DFT results

Crystal; Symmetry; Method; ΔE_hull [meV/atom]; E_coh [eV per atom]; D_calc [g/cc]; Energy of formation including the spin-orbit interaction [eV per atom]
Tl2YNpO6; Fm-3m, No. 225; r2SCAN; 86; 5.40; 8.69; -2.436